First-principles data

With r2SCAN, we obtain for a Zn atom (neighbours O at 1.99, 2.01, 2.01 and 2.05 Å; nearest metal Ga at 2.87 Å; 1.87 Å from the defect) at an O vacancy (charge +1; the missing O was bonded to 1 In, 1 Ga and 1 Zn; nearest metals Ga at 1.7 Å, Zn at 1.9 Å, In at 2.3 Å, Ga at 2.8 Å and Ga at 3.3 Å) in a-InGaZnO4 at a low density of 5.53 g/cm³ (remark: a learned potential made the glass; this form is never the stable one in HSE06) a net s spin on the atom (in its PAW sphere) of 0.010 electrons, a net p spin on the atom (in its PAW sphere) of 0.022 electrons and a net d spin on the atom (in its PAW sphere) of 0.024 electrons.